FeCd3Se4 in P-42m; r2SCAN; shear modulus (Hill average) 15.96 GPa; Young's modulus (Hill average) 43.58 GPa; elastic constant C11 64.47 GPa; elastic constant C12 48.56 GPa; elastic constant C13 47.58 GPa; elastic constant C33 68.75 GPa